First-principles data

| compound | symmetry | functional | remark | result |
|---|---|---|---|---|
| KCoO2 | Pna21, orthorhombic | r²SCAN+U | - | largest atomic moment 2.69 μB; magnetisation 0.00 T; lead of parallel spins over the best other order -264 meV per magnetic atom |
| BaRhSbF | P4/nmm | r2SCAN meta-GGA | the magnetic order is undecided | largest atomic moment 0.28 μB; magnetisation 0.04 T; size of the spin polarisation at Fermi level 5 %; lead of parallel spins over the best other order 0.0 meV per magnetic atom |
| MnFeAsO6 | P-421m, tetragonal | r2SCAN meta-GGA | - | largest atomic moment 3.83 μB; magnetisation 0.00 T; lead of parallel spins over the best other order -82 meV per magnetic atom |
| CaCrTeO6 | C2, monoclinic | r²SCAN+U+rVV10 | - | largest atomic moment 1.67 μB; magnetisation 0.00 T; lead of parallel spins over the best other order -1 meV per magnetic atom |